Within PBEsol + a Boltzmann size-effect model, L12 NbRu₃ (grain-boundary-free, perfectly rough surfaces (p = 0), orientationally averaged) (remark: not checked against measurements; its bulk resistivity comes from a calculation that missed its lab check) is found to have an electrical resistivity at T = 295 K for a square cross-section interconnect line with 5 nm width of 22.1 μΩ-cm, an electrical resistivity at T = 295 K for a square cross-section interconnect line with 10 nm width of 17.0 μΩ-cm, an electrical resistivity at T = 295 K for a square cross-section interconnect line with 20 nm width of 14.4 μΩ-cm and an electrical resistivity at T = 295 K for a square cross-section interconnect line with 50 nm width of 12.9 μΩ-cm.

carbon outdiffusion at the molybdenum (110) surface (1.8 C atoms/nm², from the lowest-energy site at a depth of 2.15–4.3 Å to the lowest-energy site within 2.15 Å below the surface) was studied in RPBE on rescaled rev-vdW-DF2 geometries, where its energy barrier for the entire pathway, neglecting zero-point vibrational energy equals 1.48 eV.